Within PBEsol ΔSCF on r2SCAN geometries, an Al atom (bonded to 1 O at 1.87 Å and 7 Ti at 2.74 to 3.10 Å; 3.2 Å from the defect's centre; in the electrode's outer plane) at La on Ti's site (0.5 Å outside the electrode's outer plane) in a stack of monoclinic HfO2(001) between Ti3AlC(001) electrodes (remark: atoms' shifts narrowly missed their lab check; one small model of the interface; atoms move off their sites; the stack's own moments are left out) is found to have an Al 2p BE (vs. EF, calibrated to one measured line) of 72.72 eV.